Computed values

Formula & Case & Method & Work function Φ [eV] \\
\hline
Ni1 Ti3 & thin film exposing the (001) face, ~8 Å thick, outermost Ni replaced by Cu & r²SCAN & 4.00 \\